First-principles data

We ran r2SCAN+rVV10 on Cs2Li2TiSe4 (P42/mcm) and found that its shear modulus is 12.7 GPa and its Young's modulus is 31.7 GPa.